Calculated properties

Within HSE06+D3(BJ), an S vacancy with added H near the interface of amorphous HfO2 on monolayer WS2 (1.5 Å into the monolayer WS2 from interface 1) (remark: one site in one model; one charge is only metastable; the passivant doesn't stay bonded at the defect; its depth differs with its charge; this method missed its lab check) is found to have a thermodynamic charge transition level ε(-1/-2) relative to the valence band maximum of monolayer WS₂ of 2.26 eV.